At the DFT-LDA level, BaSrCa2P2O in I4mm, #107 (uniaxially strained by -1% along [001]) shows a strain energy of 0.787 meV/atom and a uniaxial tensile stress (negative in compression) of -1.019 GPa.
According to PET-OMAD-S+D3(BJ) (machine-learned potential), ordered Mg0.25Cd0.25Zn0.5S in I-42m, #121 (+1.5% strain along [110], no Poisson relaxation) has a strain energy of 1.592 meV/atom and a uniaxial tensile stress (negative in compression) of 1.613 GPa.
At the r²SCAN+D3(BJ) level, ordered Sn0.5Ge0.5Se2 in C2/m, #12 (+0.75% biaxial strain parallel to (100)) shows a strain energy of 1.209 meV/atom and an average in-plane stress (tensile positive) of 1.041 GPa.
According to r²SCAN+D3(BJ), 1T-HfSe2 in P-3m1 (+1.5% biaxial strain in the (0001) plane) has a strain energy of 4.941 meV/atom and an average in-plane stress (tensile positive) of 2.121 GPa.
According to DFT (PBEsol), β-gallia (-1.5% biaxial strain parallel to (010)) has a strain energy of 5.527 meV/atom and an average in-plane stress (tensile positive) of -5.321 GPa.
According to CHGNet 0.3.0+D3(BJ) (machine-learned potential), chalcopyrite Ga0.5Al0.5N (+0.8% biaxial strain parallel to (100)) has a strain energy of 0.752 meV/atom and an average in-plane stress (tensile positive) of 1.273 GPa.
According to r2SCAN meta-GGA, B-V2O5 in C2/c (+1.5% shear strain between [001] and [010]) has a strain energy of 0.286 meV/atom and a τ of 0.614 GPa.
At the HSE06 hybrid DFT level, Ga2AsSb in P3m1 (+2.4% uniaxial strain along [11-20]) shows a strain energy of 4.938 meV/atom and a uniaxial tensile stress (negative in compression) of 2.475 GPa.